{"formula": "W self-diffusion along the Σ3 (111)[1-10] symmetric tilt grain boundary in bcc W", "xc": "DFT (PBEsol)", "remark": "the same calculation in r2SCAN missed its lab check", "VFE of W [eV]": 1.61, "formation energy of the W self-interstitial atom (SIA) [eV]": 1.13}